[DFT-HSE06] discandium trisulfide (010) (C2/c), 10.8 Å film: ionization potential = 6.52 eV